When Mg2ZnWN4 (space group Pmn21) (share: 20) is calculated with PBE0 with 20% exact exchange, the PBE0 band gap with 20% exact exchange is 4.69 eV.